Simulation summary

When Rb6ZnS4 (P63mc) is calculated with r²SCAN+rVV10, the E_f is -1.26 eV per atom.